Computed values

C₆H₁₂ (space group P2₁/c), at 2 GPa | r2SCAN+D3(BJ) (remark: doubtful) | harmonic mean of the directional hole effective masses 2.008 m_e
C₅H₁₀N₂O₇P₂ (space group P1̄), at 2 GPa | r2SCAN+D3(BJ) | harmonic mean of the directional hole effective masses 3.284 m_e
SnAg₂MgS₄ (space group P4̄2m) | LDA | harmonic mean of the directional hole effective masses 0.339 m_e
chalcopyrite magnesium silicon nitride, +2.4% biaxial strain in the (001) plane, other dimensions held | PBEsol (remark: doubtful) | harmonic mean of the directional hole effective masses 1.407 m_e
epsilon-indium(III) sulfide, +1% uniaxial strain along [11-20], other dimensions held | PBEsol | harmonic mean of the directional hole effective masses 0.670 m_e | strain energy per atom 0.792 meV atom⁻¹ | tension-positive uniaxial stress 1.229 GPa
Ga₂CuPSe₂ (space group I4̄m2) | r2SCAN | harmonic mean of the directional hole effective masses 0.246 m_e
Hg₂Cd₂MgS₅ (space group R3m), at 6 GPa | revTPSS | harmonic mean of the directional hole effective masses 0.266 m_e
C₄H₁₀N₂S₄ (space group P2₁/c), +3% shear strain between [010] and [001] | rVV10 (remark: doubtful) | harmonic mean of the directional hole effective masses 1.319 m_e